DFT results

HSE06 hybrid DFT gives vanadium replacing Nb (site 2 of 2) in Ta₂Nb₃CN₄ (space group P6̄m2, No. 187) (1 in 12) a N(E) within ~0.4 eV of E_F of 0.237 states/eV per atom.

PET-OMAD-S+D3(BJ) (machine-learned potential) predicts that a neutral Se vacancy (site 4 of 4) in Hf3PtSe8 (space group P-3m1) (36-atom cell, from the pure elements) has a formation energy E_f of 3.68 eV.

HSE06 hybrid DFT gives a neutral Ni-on-Ga antisite (4-fold site) in La2Ni4InGa3 (space group P-4m2) (30-atom cell, from the pure elements) (remark: doubtful: it includes the strain energy of another functional's geometry) a formation energy E_f of 1.47 eV.

r2SCAN+rVV10 gives the cadmium mercury zinc sulfide CdHg₂ZnS₄ (space group P3m1, No. 156) an electron effective mass of 0.08 mₑ.

HISS gives the Ta₂Nb₂CN(112̄0) surface (space group P3m1, No. 156) (7.8 Å film) a calculated E_g of 0.00 eV.

HSE06 hybrid DFT predicts that the HfZrSbAs(112̄0) surface (space group P3̄m1, No. 164) (3.9 Å film) has a N(E) within ~0.2 eV of E_F of 0.412 states/eV per atom.

PET-OMAD-S (machine-learned potential) predicts that a neutral W interstitial (Wᵢ) in tungsten titanium molybdenum selenide W₂TiMoSe₈ (space group Pmm2, No. 25) (24-atom cell, from the pure elements) (remark: doubtful: it includes the strain energy of another functional's geometry) has a formation energy E_f of 2.00 eV.

HISS predicts that a neutral Rb vacancy (site 1 of 2) in CsRb2YI6 (space group R3) (30-atom cell) has a calculated maximum gap around the Fermi energy of 4.578 eV, a calculated HOMO-LUMO energy gap ΔE_HL of 0.000 eV, a net spin magnetisation per cell of 1 Bohr magnetons and a highest spin magnetic moment among all atomic sites of 0.125 Bohr magnetons.

HSE06 hybrid DFT predicts that the (010) surface of Ge2STe (space group P21/m) (6.0 Å film) has a calculated min. direct gap of 1.307 eV.

HSE06 hybrid DFT predicts that intermetallic Nb₄Cr₃ (space group P6/mmm, No. 191) has a N(E) within ~0.4 eV of E_F of 0.619 states/eV per atom.

r2SCAN meta-GGA predicts that a (101̄0) slab of chromium iron antimonide CrFe₃Sb₄ (space group P3̄m1, No. 164) (3.4 Å film) has an electron work function of 4.57 eV.

OFR2 predicts that a neutral Cu-on-Ru antisite in RuCu2O5 (space group C2/m) (32-atom cell, from the pure elements) (remark: doubtful: it includes the strain energy of another functional's geometry) has a formation energy E_f of 3.24 eV.

r2SCAN meta-GGA predicts that intermetallic Ru₃Pt₂Ag (space group Cm, No. 8) has a calculated E_g of 0.00 eV.

DFT (PBEsol) gives the (100) surface of Mo3IrPt2 (space group P2/m) (9.7 Å film) an electron work function of 5.17 eV.

r2SCAN meta-GGA predicts that Ti₄Sb₄Te₃Se (space group C2, No. 5) has a formation energy per atom of -0.62 eV atom⁻¹.

DFT-LDA gives Al₅As₂Sb₃ (space group R3m, No. 160) (remark: doubtful: it includes the strain energy of another functional's geometry) a formation energy per atom of -0.28 eV atom⁻¹.